lanthanum dititanate pyrochlore | r2SCAN | theoretical maximum bandgap in the neighbourhood of the Fermi energy: 3.206 eV | theoretical electronic gap between occupied and empty levels: 3.206 eV [measured: La2Ti2O7 (P21): optical gap 4.0 eV]
AlBN<sub>2</sub>, 2D sheet | RPBE | electron affinity (EA): 1.1 eV